Simulation summary

Within DFT-r2SCAN, K2O3(ClO4) (space group Pmn2_1) is found to have a theoretical density of 2.32 g/cm³, a formation energy with respect to competing phases of 56 meV per atom and a cohesive energy (E_coh) of 2.98 eV/atom.

HoTaOsIr (space group F-43m) was studied in DFT-PBE, where its theoretical density equals 17.05 g/cm³, its formation energy with respect to competing phases equals 228 meV per atom and its DOS at the Fermi level equals 0.84 per eV per atom.

FeOsO4 (space group I4_1md) was studied in r2SCAN+U, where its theoretical density equals 8.06 g/cm³.

Within DFT-r2SCAN, Re3Ni3B2P (space group P-62m) is found to have a theoretical density of 13.74 g/cm³, a formation energy with respect to competing phases of 84 meV per atom, a cohesive energy (E_coh) of 6.10 eV/atom and a DOS at the Fermi level of 0.23 per eV per atom.

Pb2O(O2) (space group Pcc2) was studied in DFT-r2SCAN, where its theoretical density equals 7.72 g/cm³, its formation energy with respect to competing phases equals 255 meV per atom and its cohesive energy (E_coh) equals 3.68 eV/atom. Experiment gives Pb2O(O2) (monoclinic, P21/c) a density of 10.05 g/cm³.

CsCoO2 (space group C2/c) was studied in r2SCAN+U+rVV10, where its theoretical density equals 4.72 g/cm³ and its formation energy with respect to competing phases equals 104 meV per atom.

Na2MgSe2 (space group P2_1/c) was studied in r2SCAN+rVV10, where its theoretical density equals 3.13 g/cm³ and its cohesive energy (E_coh) equals 3.26 eV/atom.

Within r2SCAN+rVV10, Ta2S (space group P4/nmm) is found to have a theoretical density of 12.90 g/cm³, a cohesive energy (E_coh) of 7.28 eV/atom and a DOS at the Fermi level of 0.612 per eV per atom.

Within r2SCAN+U, Tl2VF6 (space group I4/mmm) is found to have a theoretical density of 6.15 g/cm³ and a formation energy with respect to competing phases of 15 meV per atom.

Within DFT-r2SCAN, defect chalcopyrite zinc gallium telluride is found to have a theoretical density of 5.51 g/cm³, a formation energy with respect to competing phases of -16 meV per atom and a cohesive energy (E_coh) of 2.79 eV/atom. Measurements on ZnGa2Te4 (I-4) find a density of 5.67 g/cm³ (defect chalcopyrite, structure assignment uncertain).

Within DFT-r2SCAN, Li2MgO2 (space group P-3m1) is found to have a theoretical density of 2.77 g/cm³, a formation energy with respect to competing phases of 29 meV per atom and a cohesive energy (E_coh) of 4.46 eV/atom.

Within r2SCAN+U, FeZrF6 (space group P-1) is found to have a theoretical density of 3.48 g/cm³ and a formation energy with respect to competing phases of 20 meV per atom.